First-principles data

Crystal  Case  Method  Remark  Zero-point energy E$_{ZP}$ [eV]
gaseous Cu(MeCp)2⁺  triplet, cation of: bis(methylcyclopentadienyl)copper  ωB97X-D3(BJ)  a ground state's spin is unsure  6.066